HSE06 hybrid DFT predicts that tetragonal strontium diazenide (SrN$_2$) (I4/mmm) (spin polarisation off) has a formation energy of -0.32 eV atom⁻¹.

DFT (PBE) predicts that tetragonal potassium lanthanum titanium oxide KLaTi$_2$O$_6$ (P4/mmm) has a density of 5.04 g/cc, a formation energy with respect to competing phases of 2 meV atom⁻¹ and an atomization energy per atom of 6.48 eV atom⁻¹.

r2SCAN meta-GGA predicts that rhombohedral strontium hafnium fluoride SrHfF$_6$ (R-3m) has a clamped-ion permittivity ε$_∞$ computed with the r2SCAN functional of 2.32.

r2SCAN+rVV10 gives hexagonal CaNi$_2$Ga intermetallic (P6$_3$/mmc) a density of 5.38 g/cc, a formation energy with respect to competing phases of 18 meV atom⁻¹, an atomization energy per atom of 4.13 eV atom⁻¹ and a Fermi-level density of states of 0.58 per eV per atom.

r2SCAN+rVV10 gives NaCaAs (Pnma) a V/N of 26.0 Å3/atom.

DFT (PBE) predicts that Sc2ZrO4S (P63/mmc) has a V/N of 12.8 Å3/atom.

DFT (PBE) predicts that monoclinic KCrP$_2$S$_7$ (C2) has a magnetic moment of 0.00 Bohr magnetons per atom.

DFT (PBE) predicts that orthorhombic Mn$_2$NCl (Pna2$_1$) has a formation energy of -0.35 eV atom⁻¹.